Calculated properties

Ba2Nb15O32 (space group R-3) | r2SCAN meta-GGA | volume: 13 Å³/atom
TlAu₂Sc₂ (space group P4/mbm) | r²SCAN+rVV10 | volume: 20 Å³/atom